First-principles data

r2SCAN+rVV10 gives MnRbSe2Tl (C2/m) an electron m* (∥ c) of 0.45 m0, an electron effective mass along b of 0.45 m0 and a conduction-band effective mass along the bc-plane normal of 24 m0.
r2SCAN+rVV10 predicts that C12H28N6NiS2 (P-1) has an electron m* at 2° relative to the c axis of 7.8 m0.
r2SCAN+rVV10 gives C18H14N4 (P-1) an electron effective mass at 28° from [110] of 2.5 m0, an electron effective mass at 26° from [1−10] of 9.2 m0 and an electron effective mass at 10° from [01−1] of 15 m0.
r²SCAN gives BrEu2H3 (P-3m1) an electron effective mass in the ab plane of 0.63 m0 and an electron m* (∥ c) of 0.53 m0.
r²SCAN predicts that CsIO3 (Pmn2_1) has an electron m* (∥ c) of 0.50 m0, an electron effective mass along a of 0.59 m0 and an electron effective mass along b of 1.3 m0.
r²SCAN predicts that Nd3UO6Cl3 (P63/m) has an electron effective mass in the ab plane of 5.6 m0 and an electron m* (∥ c) of 6.2 m0.
r2SCAN+rVV10 gives C20H18OS (P2_1) an electron m* at 2° relative to the c axis of 2.2 m0, a conduction-band effective mass 2° off the bc-plane normal of 5.8 m0 and an electron effective mass along b of 6.8 m0.
r²SCAN gives As3KO12Sn2 (R-3c) an electron effective mass in the ab plane of 0.34 m0 and an electron m* (∥ c) of 0.37 m0.
r2SCAN+rVV10 predicts that K2LiTe4U (P2/m) has an electron effective mass along b of 1.3 m0 and an effective mass mn* for electrons 4° away from the a axis of 7.3 m0.
r²SCAN gives ordered K0.5Na0.5C (Pnma) an electron m* (∥ c) of 1.1 m0, an electron effective mass along b of 1.7 m0 and an electron effective mass along a of 4.0 m0.
r²SCAN gives AtLi10N3 (P-6m2) an electron effective mass in the ab plane of 0.40 m0 and an electron m* (∥ c) of 0.35 m0.
r2SCAN+U predicts that FeNaO3Rb2 (Cmme) has an electron effective mass along a of 0.72 m0, an electron m* (∥ c) of 1.1 m0 and an electron effective mass along b of 2.2 m0.